{"compound": "amorphous In-Ga oxide (In:Ga = 1:5)", "system": "O atom (neighbours Ga at 1.84 Å (which has 4 O), Ga at 1.93 Å (6 O), Ga at 1.93 Å (5 O); 3.26 Å from the defect) at an O vacancy (charge 0; the missing O was bonded to 1 In and 3 Ga; nearest metals Ga at 1.3 Å, In at 2.2 Å, Ga at 2.4 Å, Ga at 3.0 Å and In at 3.5 Å), 1 eV broadening, energy scale calibrated to ZnO's measured peak", "method": "r2SCAN with half a core hole", "remark": "such values missed their lab check; a learned potential made the glass", "onset of the O K-edge absorption (where the cross-section reaches 0.25 Mb) [eV]": 532.81, "centroid of the O K-edge absorption (over 528 to 548 eV) [eV]": 539.43, "peak energy of the O K-edge absorption (1st of 4 peaks) [eV]": 534.9, "peak energy of the O K-edge absorption (2nd of 4 peaks) [eV]": 536.7, "peak energy of the O K-edge absorption (3rd of 4 peaks) [eV]": 538.5, "peak energy of the O K-edge absorption (4th of 4 peaks) [eV]": 542.2}
{"compound": "Zr", "space_group": "P63/mmc", "system": "La on Zr's site", "method": "DFT-r2SCAN", "magnetic moment of La [μB]": 0, "relaxation volume [Å³]": 9.1, "shortest La-Zr distance [Å]": 3.27}